- α-Al2O3 [R-3c, rhombohedral], interstitial Pt, charge +4, atom: Pt with 6 O at 1.98 Å and 2 Al at 2.37 Å, part of the defect: HSE06 ΔSCF on r²SCAN geometries (remark: such values missed their lab check, which had only other elements; metastable, as the same atoms form a lower defect) core-level Pt 4f binding-energy shift (relative to Pt on Al's site at charge +1) 2.17 eV
- Pt(111)/m-HfO2(010)/Pt(111) MIM stack, Pt atom (bonded to 1 F at 2.24 Å and 9 Pt at 2.65 to 3.02 Å; bonded to the added F; 0.3 Å into the electrode from the electrode's outer plane) at interstitial F (1.9 Å into the monoclinic HfO2(010) from the electrode's outer plane) in a stack: LAK ΔSCF on r²SCAN geometries (remark: atoms' shifts narrowly missed their lab check; one small model of the interface) core-level Pt 4f binding-energy shift (relative to the same atom without the defect) 0.06 eV